Computed values

DFT (r2SCAN) run on Li2PdSn in F-43m, (111) surface finished: surface energy per unit area = 0.79 J/m2